DFT results

## LaNi4In in F-43m, (110) facet, spin-restricted
DFT-r2SCAN results
surface energy: 1.19 J/m²

## Bi2MgTiO6 in R3, element: O, temperature: 1200, vacancies: 2
PET-MAD corrected by r²SCAN, by classical dynamics results
log10 of O's tracer diffusion coefficient (or its upper limit) at 1200 K with 2% of its sites empty, in dynamics under a potential corrected by DFT: -5.95 cm²/s
log ionic conductivity of O (or its upper limit) at 1200 K with 2% of its sites empty: -0.53 log₁₀ of S/cm
activation energy of O's diffusion with 2% of its sites empty, in dynamics under a potential corrected by DFT: 0.33 eV

## ScBe5 in P6/mmm, (0001) surface
DFT-r2SCAN results
surface energy: 2.51 J/m²

## CuCdI3 in P3m1
optB86b-vdW results
net moment: 0.00 μB per atom

## HgZnGeS4 in I-4, (112) facet
r²SCAN+rVV10 results
semilocal ionisation energy: 7.40 eV
semilocal electron affinity: 5.57 eV

## scheelite hafnium germanate
r²SCAN+rVV10 results
density: 8.50 g/cm³
cohesive energy: 6.59 eV/atom

## Sr2PtH6 in Cmce
DFT-r2SCAN results
volume: 12.1 Å³ per atom

## CsLiH2 in Pmna
DFT-r2SCAN results
density: 1.87 g/cm³
cohesive energy: 2.04 eV/atom